Calculations on Hf(MeCp)2Me(OMe) adsorbed on bare β-Mo2N(001) (non-dissociative adsorption, θ = 0.69 nm⁻²) with r2SCAN+rVV10 (remark: partly dissociated, with a bond stretched by over 18%; the surface is metastable, as it has a lower form; at best metastable, as a reacted form is lower in r2SCAN+rVV10) yield a substrate deformation energy E_def,sub of 0.86 eV, an adsorbate deformation energy of 5.18 eV, an interaction energy (E_int) of the distorted fragments, adsorbate and surface of -8.58 eV and a nonlocal vdW term of the adsorption energy of -1.46 eV. Calculations on the reaction CH2C(O)CHC(CH2)O* → CH2C(CH)O* + CH2CO* on Ru(10-15) with harmonic transition-state theory on RPBE//rev-vdW-DF2 yield a base-10 logarithm of the forward reaction rate constant in s⁻¹ at 200 °C of 2.0, a base-10 logarithm of the forward reaction rate constant in s⁻¹ at 300 °C of 4.0, a base-10 logarithm of the forward reaction rate constant in s⁻¹ at 400 °C of 5.4 and a log10 of the reverse reaction rate per site in s⁻¹ at unit coverages and 300 °C of 5.3. Calculations on SiH4* + Cl* → SiH3* + HCl* on Si-terminated RhSi(011) (MnP-type, b < a < c) with rev-vdW-DF2 (remark: this method missed its lab check) yield an activation barrier with respect to the separately adsorbed reactants of 1.51 eV. With r2SCAN meta-GGA, we obtain for an O atom (bonded to 3 In; to 3 In and 1 Ga without the defect; 3.03 Å from the defect) at an O vacancy (charge +2; the missing O was bonded to 3 In; nearest metals In at 2.6 Å, In at 2.6 Å, In at 2.7 Å, In at 3.1 Å and In at 3.5 Å) in non-crystalline In–Ga–Zn oxide with [In]:[Ga]:[Zn] = 3:1:1 (remark: such values missed their lab check; a learned potential made the glass) a ¹⁷O QCC (C_Q) of 4.16 MHz and an electric field gradient asymmetry parameter of 0.43.